Simulation summary

compound, symmetry, system, method, substitution energy E_sub [eV]
Ga5As3Se3, Pmm2, "As-site Te (site 1 of 2), 1 out of 12", MACE-MPA-0 (machine-learned potential), 0.22